Calculated properties

1. HfAu5 (C2/m), (100) surface, 8.8 Å film: HSE12s calculated E_gap 0.00 eV
2. Fr2NbSeBr5 (I4mm): GGA-PBEsol lowest zone-center optical phonon frequency (negative if imaginary) 34.70 cm⁻¹
3. K7NbAs4 (Pmn21, no. 31): GGA-PBEsol enthalpy of formation -0.45 eV atom⁻¹
4. Sc2HfN3 (P-3m1, no. 164), neutral interstitial carbon atom, supercell of 24 atoms: BLYP electronic density of states near the Fermi level (within about 0.4 eV) 0.195 states/eV per atom
5. LiAs (P21/c, no. 14), neutral interstitial hydrogen atom, supercell of 32 atoms, under lithium-rich conditions: SG4 defect formation enthalpy ΔHf 1.05 eV
6. rock-salt CaO, oxygen-site germanium, 1/27 substitution: r²SCAN+D3(BJ)-ATM energy of substitution 10.86 eV
7. Mg3Si2, (100) surface slab, ca. 8 Å thick, outermost magnesium exchanged for zinc: PBEsol+D3(BJ) electron work function 3.88 eV
8. Zr2NiAl8 (P4/mmm), neutral Al vacancy (site 2 of 3), 33-atom cell: HSE12s electronic density of states near the Fermi level (within about 0.4 eV) 0.285 states/eV per atom
9. Sr2IrCd2 (C2/m, no. 12): r²SCAN electronic density of states near the Fermi level (within about 0.4 eV) 0.479 states/eV per atom
10. HfPt6Cu (P4/mmm, no. 123), copper-site nickel, 1/4 substitution: r²SCAN electronic density of states near the Fermi level (within about 0.4 eV) 0.744 states/eV per atom, spin polarisation near the Fermi level -1.27 %, highest spin moment of any atom 1.204 μ_B
11. Sr2CuO3 (Immm, no. 71), strontium-site silver, 1/10 substitution: PET-OMat-S (machine-learned potential) energy of substitution 5.48 eV
12. MgCd3Zn2O6 (Cm, no. 8): RS-DDH calculated largest energy gap near the Fermi level 2.194 eV, calculated ε(lowest unoccupied) − ε(highest occupied) 2.194 eV
13. NiVO4 (C2/c), (110) surface, 9.0 Å film: GGA-PBEsol (remark: doubtful) surface energy σ 0.77 J m⁻²
14. Mg6Pt2Ag (P-3m1, no. 164): r²SCAN+SOC electronic density of states near the Fermi level (within about 0.2 eV) 0.343 states/eV per atom
15. Y2ScN3 (Immm, no. 71): HSE enthalpy of formation -1.87 eV atom⁻¹
16. BaCa2Br6 (P-31m, no. 162), neutral barium on the calcium site, supercell of 27 atoms: HSE average outward displacement of the defect's nearest neighbors 0.256 Å, largest displacement of a host atom 0.285 Å
17. YSi2, (110) film, about 8 Å thick, with La for the outermost Y: rev-vdW-DF2 electronic density of states near the Fermi level (within about 0.2 eV) 0.423 states/eV per atom
18. (101) CaZn4Al2 surface (I4/mmm, no. 139), film 4.1 angstroms in thickness: optB88-vdW (remark: doubtful) electron work function 4.60 eV
19. HPb2PF10 (P-1, no. 2), lead-site antimony, 1/4 substitution: r²SCAN (remark: doubtful: it includes the strain energy of another functional's geometry) energy of substitution 2.94 eV
20. Sr2Pd4SnSb3 (P-4m2, no. 115), neutral antimony vacancy (4-fold site), 30-atom host supercell, chemical potentials taken from the elemental phases: PET-OMAD-S (machine-learned potential) defect formation enthalpy ΔHf 1.85 eV
21. Hf4NiPtSi6 (Fmm2, no. 42): WC (remark: doubtful: it includes the strain energy of another functional's geometry) enthalpy of formation -0.72 eV atom⁻¹
22. K2HOBr (P21/m, no. 11): GGA-PBEsol calculated direct band gap 3.615 eV
23. (11-20) BaSrPdAl surface (R3m, no. 160), film 11.0 angstroms in thickness: v2-sregTM electronic density of states near the Fermi level (within about 0.2 eV) 0.954 states/eV per atom
24. CaPb2SnS4 (P2/m, no. 10): GGA-PBEsol Debye temperature ΘD from the average sound velocity 265.5 K